First-principles data

Compound; Space group; Method; Result
BaTi3Nb4O17; Cmcm; DFT (r2SCAN); "convex hull distance ΔE_hull 15 meV per atom; E_coh per atom 6.72 eV/atom; crystallographic density D_x 4.86 g/cm³"
BiMnO4; I41/a; r2SCAN+U; electron effective mass 2.50 mₑ